Calculated properties

formula  space group  system  theory  remark  result
YNi2Ge2  P4/nmm  -  SOGGA11  -  density of states N(E) averaged over approximately EF ± 0.2 eV 0.635 states/eV per atom
Y2TiFe3Ge4  C222  using the Y2MnFe3Ge4 cell parameters  vdW-DF2  -  density of states N(E) averaged over approximately EF ± 0.2 eV 0.761 states/eV per atom; spin polarisation in the vicinity of the Fermi level -28.82 %; maximum atom-resolved spin moment 1.483 Bohr magnetons
FeAl6Ge2  P-62m  -  r²SCAN  -  lowest ω_opt(Γ) (< 0 if imaginary) 87.74 cm⁻¹
InF  Fm-3m  -  PET-MAD-S 1.6 (machine-learned potential)  -  V/N 20.7 Å3/atom
Ba3Al2GeSi  C2/m  -  PBEsol  -  V/N 30.7 Å3/atom
Ni2AuIn  P42/mmc  -  PET-OMat-S (machine-learned potential)  -  V/N 14.8 Å3/atom
PbPr2Sc2O7  I4/mmm  -  MACE-MPA-0 (machine-learned potential)  -  compression modulus 145 GPa
Ga4AlPN6  R3  -  PET-OMat-S+D3(BJ) (machine-learned potential)  -  lowest ω_opt(Γ) (< 0 if imaginary) 112.0 cm⁻¹
IrFe5  C2/m  -  PBEsol  -  V/N 10.6 Å3/atom
fergusonite LuTaO4  C2/c  +2% biaxial strain in (100), no Poisson relaxation  HSE06  -  mean nearest-neighbor separation 1.961 Å; shortest Ta–X distance (X in the first shell) 1.866 Å; first-shell Ta bond distance (max.) 1.949 Å
C6Al2Cl10N2S4  P-1  -  r²SCAN+D3(BJ)  doubtful  hole effective mass (harmonic mean over directions) 3.000 m₀
Ta2Nb7  C2/m  pressurized to 8 GPa  LDA  -  density of states N(E) averaged over approximately EF ± 0.2 eV 1.389 states/eV per atom